DFT results

Compound; System; Theory; Remark; Result
polar orthorhombic Hf0.5Zr0.5O2 (space group Pca2_1) with 3.12% of the cations replaced by Sr and 3.12% by W; stress-free, one Hf15Zr15SrWO64 SQS, homogeneous ferroelectric reversal along the tetragonal-mediated path; HSE06 on r²SCAN+rVV10 geometries; "not checked against measurements; probably an upper bound"; switching barrier 37.3 meV per formula unit
wurtzite AlN co-doped with Zn (16.7% of cation sites) and Si (16.7% of cation sites); (0001) epitaxial film, biaxial strain of +1%, alloy modelled by one Al32Zn8Si8N48 SQS, spatially uniform P reversal passing through hexagonal BN-like layers; HSE06 on r²SCAN+rVV10 geometries; not checked against measurements; switching barrier 446.5 meV per formula unit
wurtzite AlN co-doped with Ca (8.33% of cation sites) and Zr (8.33% of cation sites); (0001) epitaxial film, biaxial strain of +2%, alloy modelled by one Al40Ca4Zr4N48 SQS, spatially uniform P reversal passing through hexagonal BN-like layers; r²SCAN+rVV10; not checked against measurements; "switching barrier 237.5 meV per formula unit; energy of the reversed state relative to the start, with the dopants left in place 10.9 meV per formula unit; spontaneous polarization (half the charge switched along c) 111.1 μC/cm²"
wurtzite-phase ZnS; stress-free, uniform polarization reversal through the layered hexagonal structure; LDA; not checked against measurements; switching barrier 361.6 meV per formula unit
Ge-substituted wurtzite ZnO (cation-site fraction 4.17%) with compensating cation vacancies (cation-site fraction 4.17%); 0 GPa, one Zn44Ge2O48 quasirandom supercell, lowest of the unconstrained ferroelectric switching paths found, 48 formula units; r²SCAN; not checked against measurements; switching barrier 37.1 meV per formula unit
polar orthorhombic (Pca21) HfO2 with La on 3.12% of the cation sites and V on 3.12% of the cation sites; stress-free, one quasi-random Hf30LaVO64 cell, lowest unconstrained path found for polarization reversal in 32 formula units; GGA-PBEsol; not checked against measurements; switching barrier 38.3 meV per formula unit
polar orthorhombic Hf0.5Zr0.5O2 (space group Pca2_1) with 6.25% of the cations replaced by Y and 6.25% by Ta; (001) film, -2% biaxial strain, Hf14Zr14Y2Ta2O64 SQS cell, homogeneous polarization switching with polar and spacer layers interchanged; r²SCAN+rVV10; not checked against measurements; "switching barrier 56.6 meV per formula unit; energy of the reversed state relative to the start, with the dopants left in place -2.4 meV per formula unit; spontaneous polarization (half the charge switched along c) 59.6 μC/cm²"
barium-doped Hf0.75Zr0.25O2 in the polar Pca2_1 phase, Ba on 6.25% of cation sites with compensating V_O on 3.12% of O sites; zero external stress, single Hf23Zr7Ba2O62 SQS cell, concerted ferroelectric switching by O migration across the cation layers via Pbcm; r²SCAN+rVV10; not checked against measurements; "switching barrier 130.4 meV per formula unit; energy of the reversed state relative to the start, with the dopants left in place -3.4 meV per formula unit; spontaneous polarization (half the charge switched along c) 60.4 μC/cm²"